Computed values

We ran DFT (PBEsol) on tetragonal Zn2Ni3W (space group P4/mmm) (remark: without LO-TO splitting) and found that its ω_max(Γ) is 263 1/cm.

We ran MACE-MPA-0 (machine-learned potential) on orthorhombic dicopper tin trisulfide (space group Imm2) (-1% biaxial strain in the (001) plane) (remark: without LO-TO splitting) and found that its ω_max(Γ) is 331 1/cm.

We ran SevenNet-l3i5 (machine-learned potential) on double perovskite ScBa2SbO6 and found that its largest normal-mode wavenumber at the simulation cell's Brillouin-zone center is 700.2 1/cm.

We ran r2SCAN meta-GGA on SnPb3 (space group P-4m2) and found that its mean atomic volume is 40.3 Å^3/atom.

We ran SevenNet-0 (machine-learned potential) on TiTaMo2Ge2 (space group P4mm) (remark: without LO-TO splitting) and found that its ω_max(Γ) is 227 1/cm.

When tetragonal VCdAg2Te4 (space group I-42m) is calculated with TM, the mean atomic volume is 30.9 Å^3/atom.

We ran DFT (PBEsol) on trigonal W3Ta2CN4 (space group P3m1) and found that its electrical resistivity at 300 K is 44.4 uOhm cm.

When tetragonal ZnCuAgGeSe4 (space group I-4) is calculated with r2SCAN meta-GGA, the minimum optical phonon frequency ω_min at the Γ point (imaginary modes negative) is 41.89 1/cm, the isotropic average of the lattice thermal conductivity tensor at room temperature is 1.914 W/mK, the κL (⊥ c, 300 K) is 1.938 W/mK, the c-axis phonon thermal conductivity κph at room temperature is 1.867 W/mK and the directionally averaged lattice thermal conductivity at room temperature without isotope scattering is 1.925 W/mK.

We ran DFT (PBEsol) on monoclinic Zn3PI3 (space group Pm) (-3.6% uniaxial strain along [100], other dimensions held) and found that its strain energy Es is 8.097 meV per atom and its σ (uniaxial, tension positive) is -2.588 GPa.

We ran DFT-LDA on tetragonal InNiPd (space group P4/nmm) and found that its DOS near EF (about ±0.2 eV) is 0.596 states/eV per atom.

We ran PET-OMAD-S (machine-learned potential) on Ag3VTe4 (space group P-43m) and found that its mean atomic volume is 31.9 Å^3/atom.

When orthorhombic CaSe3 (space group Cmcm) is calculated with PET-OMat-S+D3(BJ) (machine-learned potential) (remark: doubtful: it relaxed to a cell whose proportions differ from the given one's by over 8%), the enthalpy of formation is -0.85 eV atom⁻¹.

We ran MACE-MPA-0 (machine-learned potential) on SrBiBS4 (space group C2/m) (-2.4% biaxial strain in the (100) plane) and found that its strain energy Es is 6.136 meV per atom and its average in-plane stress (tensile positive) is -1.799 GPa.

We ran SOGGA on cubic BiNi4In4Sb3 (space group P-43m) and found that its enthalpy of formation is -0.16 eV atom⁻¹.

We ran DFT (PBEsol) on rhombohedral Ga5N2Sb3 (space group R3m) and found that its enthalpy of formation is 0.18 eV atom⁻¹.

We ran TPSS on tetragonal AlIrPt2Co2 (space group P4mm) (on the lattice of Co2Pt2NiAl) and found that its net spin moment is 0.58 Bohr magnetons per atom.

We ran r2SCAN meta-GGA on orthorhombic SnLi2GeSe2S2 (space group Fmm2) (remark: without LO-TO splitting) and found that its ω_max(Γ) is 377 1/cm.

We ran HISS on orthorhombic Rb4I3BrF4 (space group Amm2) and found that its mean atomic volume is 29.8 Å^3/atom.

When ZnCdTe2 (space group Cm) is calculated with r2SCAN meta-GGA, the largest normal-mode wavenumber at the simulation cell's Brillouin-zone center is 174.1 1/cm.

When orthorhombic barium zincate (space group Cmcm) (+2% biaxial strain in the (010) plane) is calculated with DFT (PBEsol) (remark: without LO-TO splitting), the ω_max(Γ) is 615 1/cm.

When tetragonal magnesium indium selenide (space group I-42m) is calculated with r2SCAN meta-GGA, the lattice parameter a is 5.816 Å, the c lattice constant is 11.89 Å, the volumetric mass density is 4.705 g/cm³ and the average nearest-neighbour interatomic distance is 2.591 Å.

We ran r²SCAN+D3(BJ) on monoclinic CH5NO2 (space group Pc) (at 3 GPa) and found that its mean atomic volume is 7.4 Å^3/atom.

When rhombohedral AgCa2O6I (space group R3) is calculated with DFT (PBEsol), the calculated band-gap energy is 1.32 eV.

We ran MS2 on cubic RhNb (space group Pm-3m) and found that its enthalpy of formation is -0.18 eV atom⁻¹.

When monoclinic Hg2Te2Se3S (space group Cm) is calculated with HSE06+D3(BJ), the calculated smallest valence-to-conduction band gap at the same k-point is 1.082 eV.

We ran r2SCAN meta-GGA on cubic In2Sc6O (space group Fm-3m) and found that its DOS near EF (about ±0.2 eV) is 1.115 states/eV per atom, its Hill-averaged shear modulus GH is 42.83 GPa, its aggregate Young's modulus Y (VRH) is 109.3 GPa, its c11 is 118.0 GPa, its c12 is 62.86 GPa and its c44 is 57.55 GPa.

When tetragonal Ta3Te2 (space group I4/mmm) is calculated with vdW-DF3-opt2, the DOS near EF (about ±0.4 eV) is 0.545 states/eV per atom.

When tetragonal VHf3CN2 (space group I4mm) is calculated with DFT (PBEsol), the c33 is 459.6 GPa, the c44 is 121.5 GPa, the νH is 0.268, the polycrystalline longitudinal elastic wave velocity vl is 5.774 km/s, the transverse sound velocity vt of the polycrystalline aggregate is 3.249 km/s and the Debye temperature derived from elastic moduli is 463.8 K.

When cubic CoZrAs (space group F-43m) (-1.2% biaxial strain in the (001) plane) is calculated with HSE06 hybrid DFT, the calculated smallest valence-to-conduction band gap at the same k-point is 2.804 eV, the strain energy Es is 5.384 meV per atom and the average in-plane stress (tensile positive) is -4.372 GPa.

We ran r2SCAN meta-GGA on CdMg4SSe4 (space group I-4m2) and found that its volumetric mass density is 3.559 g/cm³, its average nearest-neighbour interatomic distance is 2.550 Å, its lattice parameter a is 4.200 Å, its c lattice constant is 29.50 Å and its average of the 4 shortest interatomic distances from the Mg site is 2.548 Å.

When orthorhombic indium oxide (space group Pbcn) (+3% biaxial strain in the (010) plane) is calculated with PBE0-1/3, the minimum optical phonon frequency ω_min at the Γ point (imaginary modes negative) is 95.87 1/cm.

When tetragonal Hg2CdMgSe4 (space group I-42m) is calculated with PBE0, the calculated band-gap energy is 1.70 eV.